* CoCuSn2 in No. 164, (10-10) surface, 13.8 Å thick: PBEsol mean distance to the nearest neighbour 2.513 Å, distance between the film's outermost nuclei 12.22 Å, shortest distance between two atoms 2.480 Å
* rutile osmium dioxide, point defect N(O), 1 out of 16: vdW-DF-C09 (remark: doubtful: it includes the strain energy of another functional's geometry) substitution energy 1.74 eV